Computed values

B substituting for Si on the film side of the a-Ti0.33(Si,Ge)0.67/Si0.5Ge0.5 contact (site 2, coordinated to 2 Ti, 3 Ge and 1 Si, sample 3); HSE06+SOC; segregation energy relative to the bulk: -0.488 eV; shift in the Schottky barrier for electrons: 0.158 eV
silicon contacted by amorphous Ti0.50Si0.50 (sample 10) with B in place of Si at site 2 of plane 3 (4 neighboring Si atoms); PET-MAD (a learned potential, unrelaxed); segregation energy relative to the bulk: 0.00293 eV
Sb for Si in the film (site 12, with 5 Ti, 1 Ge and 1 Si as neighbours) at a contact of amorphous Ti0.33(Si,Ge)0.67 on Si0.5Ge0.5, sample 1; PET-MAD (a learned potential, unrelaxed); segregation energy relative to the bulk: -0.96 eV
a-Ti0.50(Si,Ge)0.50/Si0.5Ge0.5 interface model 15 with S_Ge in plane 1 (site 3, first shell of 1 Ge and 3 Si); PET-MAD (a learned potential, unrelaxed); segregation energy relative to the bulk: -0.831 eV
substitutional Ga on Si site 1 (1 Ti, 1 Ge and 2 Si neighbors) in plane 1 of the amorphous Ti0.50(Si,Ge)0.50/Si0.5Ge0.5 interface (sample 3); PET-MAD (a learned potential, unrelaxed); segregation energy relative to the bulk: 0.112 eV
gallium dopant replacing germanium at film site 7, next to 7 Ti and 1 Ge atoms, in sample 1 of an amorphous Ti0.50Ge0.50 contact to germanium; r2SCAN (VASP, relaxed, datasets: semicore); segregation energy relative to the bulk: 0.427 eV; shift in the Schottky barrier for electrons: 0.0174 eV; dopant-induced volume change: 2.55 Å³
Se for Si in plane 1 (site 1, with 3 Ti, 2 Ge and 1 Si as neighbours) at a contact of amorphous Ti0.50(Si,Ge)0.50 on Si0.5Ge0.5, sample 6; PET-MAD (a learned potential, unrelaxed); segregation energy relative to the bulk: -1.52 eV
silicon contacted by amorphous Ti0.50Si0.50 (sample 14) with As in place of Si at site 4 of plane 4 (4 neighboring Si atoms); r2SCAN (VASP, relaxed); segregation energy relative to the bulk: -0.299 eV; shift in the Schottky barrier for electrons: -0.455 eV; dopant-induced volume change: 3.57 Å³
silicon contacted by amorphous Ti0.50Si0.50 (wide sample 6) with the Si atom at site 5 of plane 1 (first neighbours: 1 Ti, 4 Si) replaced by P; r2SCAN (VASP, relaxed); segregation energy relative to the bulk: -0.443 eV; shift in the Schottky barrier for electrons: -0.0514 eV; dopant-induced volume change: -4.04 Å³
tin dopant replacing silicon at film site 11, next to 6 Ti and 2 Si atoms, in sample 2 of an amorphous Ti0.62Si0.38 contact to silicon; PET-MAD (a learned potential, unrelaxed); segregation energy relative to the bulk: 0.778 eV
silicon contacted by amorphous Ti0.50Si0.50 (sample 1) with Ga in place of Si at site 1 of plane 4 (4 neighboring Si atoms); r2SCAN (VASP, unrelaxed); segregation energy relative to the bulk: -0.559 eV; shift in the Schottky barrier for electrons: 0.643 eV
selenium incorporated in the film on the Si site surrounded by 4 Ti and 1 Si atoms (site 12) in wide sample 5 of silicon contacted with amorphous Ti0.50Si0.50; r2SCAN (VASP, relaxed); segregation energy relative to the bulk: -2.02 eV; shift in the Schottky barrier for electrons: 0.0283 eV; dopant-induced volume change: 4.51 Å³
Si0.5Ge0.5/amorphous Ti0.50(Si,Ge)0.50 interface (sample 4) with P in place of Si at site 1 of layer 4 (neighboring atoms: 1 Ge and 3 Si); r2SCAN (our DFT code, unrelaxed); segregation energy relative to the bulk: -0.33 eV; shift in the Schottky barrier for electrons: -0.572 eV
In for Si in plane 2 (site 1, with 1 Ti and 4 Si as neighbours) at a contact of amorphous Ti0.50Si0.50 on Si, sample 11; PET-MAD (a learned potential, unrelaxed); segregation energy relative to the bulk: -0.666 eV
a-Ti0.50(Si,Ge)0.50/Si0.5Ge0.5 interface model 2 with Al_Ge in plane 2 (site 1, first shell of 2 Ge and 2 Si); PET-MAD (a learned potential, unrelaxed); segregation energy relative to the bulk: -0.427 eV
silicon contacted by amorphous Mo0.33Si0.67 (sample 4) with Sb in place of Si at site 1 of plane 2 (4 neighboring Si atoms); HSE06+SOC; segregation energy relative to the bulk: -0.827 eV; shift in the Schottky barrier for electrons: -0.381 eV